{"compound": "O vacancy with 2 N in place of 2 O beside it near the interface of amorphous HfO2 on monolayer WS2", "system": "at a depth of 1.1 Å in amorphous HfO2 from interface 1", "method": "TASK", "remark": "one site in one model; a metastable level in HSE06; includes a wider rearrangement of the stack; the same calculation in HSE06 missed its lab check", "thermodynamic charge transition level ε(+1/0) relative to the valence band maximum of monolayer WS2 [eV]": 0.20}